Simulation summary

## ordered GeSe$_{0.5}$S$_{1.5}$ (P1, #1)
LDA results
remark: doubtful
hole mass (harmonic mean over directions): 2.041 m_e

## Ta3Nb3Sn2 (Pmm2)
PBEsol results
remark: doubtful
density of states within about 0.4 eV of the Fermi level: 0.958 states/eV per atom

## ordered Ga$_{0.5}$Al$_{0.5}$As$_{0.5}$Sb$_{0.5}$ (R3m, #160)
PBE results
remark: doubtful: the gap is so narrow that the bands may be inverted
hole mass (harmonic mean over directions): 0.080 m_e

## CaCuP (P63/mmc), (11-20) surface, 4.0 Å film
PBE results
mean distance to the nearest neighbour: 2.436 Å
distance between the film's outermost nuclei: 1.859 Å
shortest distance between two atoms: 2.240 Å